tetragonal Cu1 Ga4 Pt1 (P4/mmm)
functional: BEEF-vdW
DOS near EF (about ±0.2 eV): 0.321 states/eV per atom

Ni3 Rh2, (0001)-oriented film, parent-cubic {111} orientation, thickness of about 10 Å, with replacement of the outermost nickel by cobalt
functional: LDA
DOS near EF (about ±0.2 eV): 1.386 states/eV per atom
degree of spin polarisation around EF: -24.17 %
largest local magnetic moment (spin contribution): 1.973 μ_B

tetragonal In2 Ta1 Ti3 (P4/mmm), (110) surface plane, film thickness 7.0 Å
functional: HSE06
DOS near EF (about ±0.2 eV): 0.949 states/eV per atom

hexagonal La1 Si3 Ta1 (P63/mmc), (11-20) surface plane, film thickness 6.2 Å
functional: PBEsol
DOS near EF (about ±0.2 eV): 0.640 states/eV per atom

orthorhombic Co2 Ga5 La1 (Immm), (100) surface plane, film thickness 9.9 Å
functional: HSE06
DOS near EF (about ±0.2 eV): 0.458 states/eV per atom

tetragonal Cr4 Ni1 V5 (P4/mmm)
functional: BLYP
DOS near EF (about ±0.2 eV): 1.038 states/eV per atom

rhombohedral Ni2 Pd1 Si4 (R-3m)
functional: r²SCAN
DOS near EF (about ±0.2 eV): 0.252 states/eV per atom

cubic Ga6 La2 Ni1 (Fm-3m)
functional: PBEsol
DOS near EF (about ±0.2 eV): 0.324 states/eV per atom

tetragonal Mg4 Ni1 Rh1 (I422), (100) surface plane, film thickness 6.2 Å
functional: r2SCAN+rVV10
remark: doubtful
DOS near EF (about ±0.2 eV): 0.491 states/eV per atom

hexagonal Al3 Ti1 Zr2 (P63/mmc), (10-10) surface plane, film thickness 4.7 Å
functional: HSE03
DOS near EF (about ±0.2 eV): 1.092 states/eV per atom

hexagonal Ca3 Sn1 (P63/mmc), (0001) surface plane, film thickness 11.1 Å
functional: optB88-vdW
DOS near EF (about ±0.2 eV): 0.751 states/eV per atom

orthorhombic Pd3 Ta1 (Pmmn)
functional: optB88-vdW
DOS near EF (about ±0.2 eV): 0.520 states/eV per atom

cubic Ir1 Ru1 Sc1 Zr1 (F-43m), (110) surface plane, film thickness 6.8 Å
functional: HSE06
remark: doubtful
DOS near EF (about ±0.2 eV): 0.545 states/eV per atom

Pt4Ag (C2/m), (001) surface, 17.9 Å film
functional: r2SCAN+rVV10
DOS near EF (about ±0.2 eV): 1.373 states/eV per atom

trigonal Al6 La2 Pd1 (P-3m1), (10-10) surface plane, film thickness 15.7 Å
functional: HISS
DOS near EF (about ±0.2 eV): 0.439 states/eV per atom

Sc6ZnSe5 (C2/m), (010) surface, 5.7 Å film
functional: HSE06
DOS near EF (about ±0.2 eV): 0.454 states/eV per atom